Calculated properties

[DFT-r2SCAN] one chlorine atom introduced into the amorphous Ir45Ta55 structure, in one cell, at the highest saddle of the easiest endless path, with nearby atoms Ta 2.33, Ta 2.36, Ta 2.38, Ta 2.46, Ir 2.51 Å away (remark: a learned potential made the glass): Bader charge Q_B of chlorine = -0.89 e, approximate partial volume of Cl = 19.7 Å3, maximum host-atom displacement (Ta atom) = 1.07 angstrom
[HSE06 on r2SCAN geometries] a-In2O3, In atom (bonded to 5 O; 3.75 Å from the defect) at an O vacancy with one H 3.8 Å away (charge -1; as H on metal; the missing O was bonded to 3 In; the metals nearest to the vacant site are In at 1.8 Å, In at 1.9 Å, In at 2.2 Å, In at 3.5 Å and In at 3.5 Å) (remark: such values missed their lab check, which had only other elements; a learned potential made the glass; it may ionize in a larger cell; metals trap two of the electrons, and in HSE06 such forms are almost never as stable as charge +1): ¹¹⁵In quadrupolar coupling constant C_Q = -399 MHz
[HISS] oxygen vacancy complexed with nitrogen in the vicinity of the interface of amorphous Al2O3 with bixbyite-type In2O3(001), 7.3 Å into the bixbyite In2O3 from interface 1 (remark: one site in one model; the defect moves or rebonds away from this site; an unsure charge correction; not checked against measurements): reaction energy ΔE for passivation with a reservoir of N2 molecules and the Fermi level in the middle of the bixbyite In2O3 band gap (exothermic if ΔE < 0) = 2.83 eV
[HSE06 ΔSCF on r2SCAN geometries] amorphous In-Zn oxide (In:Zn = 1:3), O atom (of a hydroxyl; neighbours Zn at 1.99 Å (which has 4 O), Zn at 1.99 Å (3 O), Zn at 2.25 Å (4 O); H at 0.993 Å; 0.99 Å from the defect) at an O vacancy holding two H (charge +2; as one H on metal and a hydroxyl; the missing O was bonded to 4 Zn; nearest metals Zn at 1.9 Å, Zn at 1.9 Å, Zn at 2.1 Å, Zn at 3.2 Å and Zn at 3.4 Å) (remark: a learned potential made the glass; without the cell's charged background, about 0.2 eV higher per unit of positive charge): O 1s XPS binding energy shift vs. the mean over O atoms in the defect-free film = 2.03 eV
[DFT-r2SCAN] amorphous In-Ga-Zn-O (In:Ga:Zn = 3:1:1), Zn atom (bonded to 4 O; 2.80 Å from the defect) at an O vacancy holding two H (charge +2; as one H on metal and a hydroxyl; the missing O was bonded to 2 In and 1 Ga; nearest metals Ga at 1.7 Å, In at 2.3 Å, In at 2.9 Å, In at 3.3 Å and Zn at 3.4 Å) (remark: such values missed their lab check; a learned potential made the glass; includes a lasting rearrangement of the glass): QCC C_Q for Zn-67 = 14.9 MHz, EFG tensor asymmetry = 0.38
[DFT-HSE06] intact Si–O bond close to the SiO2/Ge(001) interface, 1.8 Å into the amorphous SiO2 from interface 1, total charge 0, reaction: Si-O + H2 → Si-H + H-O (remark: one path at one site in one model; may include a change elsewhere in the stack; not checked against measurements): E_a (forward) = 2.37 eV, activation energy of the reverse reaction = 1.27 eV, reaction energy = 1.10 eV
[transition-state theory on rev-vdW-DF2 with r2SCAN+rVV10's prefactor] a single Pb adatom on monolayer 1T-ZrS2 (remark: the same calculation in r2SCAN+rVV10 missed its lab check on barriers): rate constant k_hop(25 °C) per path, easiest direction = 630000 s⁻¹, rate constant k_hop(100 °C) per path, easiest direction = 1.2e+07 s⁻¹, rate constant k_hop(250 °C) per path, easiest direction = 3.7e+08 s⁻¹, rate constant k_hop(400 °C) per path, easiest direction = 2.4e+09 s⁻¹
[r2SCAN+rVV10//rev-vdW-DF2] AlH2I/NiAl(100) (Al-terminated) (remark: the same calculation in rev-vdW-DF2 missed its lab check on binding energies): free energy of adsorption with harmonic vibrational contributions at 200 °C and 10 Pa = -1.82 eV, free energy of adsorption with harmonic vibrational contributions at 300 °C and 10 Pa = -1.55 eV, free energy of adsorption with harmonic vibrational contributions at 400 °C and 10 Pa = -1.29 eV